DFT results

Within rev-vdW-DF2, the band of the bend of OH bonded to Si (the higher in wavenumber of 2 such; one mode per cell) at the reacting site before the step O-H* + O-Ru(EtCp)* → (O)2Ru* + EtCpH (earlier: Ru(EtCp)(dmpd) binds at O-H and loses dmpd as Hdmpd; dmpd = 2,4-dimethylpentadienyl) on amorphous SiO$_{2}$ surface with 4.1 OH groups per nm² (A$_{cell}$ = 1.5 nm²) (remark: such values missed their lab check in r2SCAN+rVV10; one small patch, and a learned potential made the glass) is found to have a harmonic wavenumber of 1149 cm-1.